DFT results

r²SCAN+rVV10 predicts that C16H12CdN2O8 in P2/c has a bulk elastic modulus of 19 GPa.

DFT (r2SCAN) gives Rh3YSi2 in #74 a bulk elastic modulus of 188 GPa.

DFT (r2SCAN) predicts that Cu4Tb3Ge4 in #71 has a bulk elastic modulus of 108 GPa.

DFT (r2SCAN) predicts that Al3Pt2RhZr3 in #189 has a bulk elastic modulus of 164 GPa.

DFT (r2SCAN) gives Ti5Se8 in #12 a bulk elastic modulus of 60 GPa.

DFT (r2SCAN) predicts that ZnCuScY in #216 has a bulk elastic modulus of 77 GPa.

DFT (r2SCAN) gives Cu2PdMg2 in #166 a bulk elastic modulus of 93 GPa.

DFT (r2SCAN) gives NbGdNaKO5 in #129 a bulk elastic modulus of 86 GPa.

DFT (r2SCAN) gives Na2UO9P2 in #33 a bulk elastic modulus of 59 GPa.

DFT (r2SCAN) predicts that Zn2AuPt in #123 has a bulk elastic modulus of 159 GPa.

r²SCAN+U+rVV10 predicts that CaMn(HAsO4)2·2H2O in P-1 has a bulk elastic modulus of 50 GPa.

r²SCAN+rVV10 gives C14H12N2O8 in #2 a bulk elastic modulus of 28 GPa.

DFT (r2SCAN) gives Pt3LaSb in #107 a bulk elastic modulus of 135 GPa.

DFT (r2SCAN) predicts that Al2Pt3Ni3 in #47 has a bulk elastic modulus of 220 GPa.

DFT (r2SCAN) gives SrPdZn2 in Cmcm a bulk elastic modulus of 46 GPa.

DFT (r2SCAN) predicts that BaLaInO4 in Pca21 has a bulk elastic modulus of 110 GPa.

DFT (r2SCAN) gives PtPdRuNb in #47 a bulk elastic modulus of 263 GPa.

DFT (r2SCAN) gives Pd9Sc2Sb in #123 a bulk elastic modulus of 162 GPa.

DFT (r2SCAN) predicts that Ba2ZnIrO6 in Fm-3m has a bulk elastic modulus of 140 GPa.

r²SCAN+rVV10 gives MgBa2Se3 in #62 a bulk elastic modulus of 41 GPa.

DFT (r2SCAN) predicts that ZnAu2Pd9 in #123 has a bulk elastic modulus of 175 GPa.

r²SCAN+rVV10 gives LaTeCl in #62 a bulk elastic modulus of 62 GPa.

DFT (r2SCAN) predicts that In4Au4La3 in #71 has a bulk elastic modulus of 81 GPa.

r²SCAN+rVV10 predicts that VBaP in #129 has a bulk elastic modulus of 34 GPa.